hexagonal MoTe<sub>2</sub>, Fe at the Mo position, substitution level 1/8 by rVV10 -> energy of substitution 1.4 eV
Al<sub>4</sub>CuRu (space group I422, #97), (100) surface plane, d<sub>slab</sub> = 6.0 Å by PBE -> surface energy per unit area 1.6 J m-2
MgSn2GeO4 (space group Pm), sheet, 2 layers by rVV10 -> calculated minimum vertical band gap 1.723 eV
CsK2TeH (space group P4/mmm) by PBEsol -> mean atomic volume 33 Å^3/atom
C49 TiSi<sub>2</sub> (space group Cmcm, #63), (001) surface plane, d<sub>slab</sub> = 3.6 Å by PET-OMAD-S (machine-learned potential) -> surface energy per unit area 1.9 J m-2
GeSi<sub>2</sub>N<sub>4</sub> (space group Cc, #9), C at the N position (site 2 of 4), substitution level 1/16 by HSE06@PBE (remark: doubtful) -> calculated largest gap near E<sub>F</sub> 2.229 eV
Li2ZnSiGeO6 (space group P2) by r2SCAN (remark: doubtful: it includes the strain energy of another functional's geometry) -> mixing energy relative to Li<sub>2</sub>ZnGe<sub>2</sub>O<sub>6</sub> and Li<sub>2</sub>ZnSi<sub>2</sub>O<sub>6</sub> in the P2 structure 6.522 meV per atom
MoTa<sub>6</sub> (space group C2/m, #12), (001) surface plane, d<sub>slab</sub> = 14.5 Å by r2SCAN (remark: doubtful: it includes the strain energy of another functional's geometry) -> surface energy per unit area 3.0 J m-2